First-principles data

With DFT-PBEsol, we obtain for HfNiGeSi [Pm] (remark: doubtful: it includes the strain energy of another functional's geometry) an energy of formation of -0.41 eV per atom.
With PBE+D3(BJ), we obtain for ZrHf₃S₈ [P2/m] an energy of formation of -1.69 eV per atom.